| Compound | Space group | Theory | Result |
|---|---|---|---|
| K2ZnTe2 | Ibam | r2SCAN+rVV10 | mh* (∥ a) 1.5 m₀; hole mass along the b-axis 1.7 m₀; effective mass of holes in the c direction 3.6 m₀ |
| Mg4RhPtGe2 | P-6m2 | DFT-r2SCAN | cell volume per atom 17.4 A^3/atom |
| YMgGaGe2 | P3m1, trigonal | DFT-r2SCAN | real part of the dielectric function at 633 nm 8.7; dielectric loss factor ε″ at 633 nm wavelength 20 |
| Ba2Pd3ZnSb4 | P-4m2, tetragonal | DFT-HSE06 | computed bandgap 0.00 eV |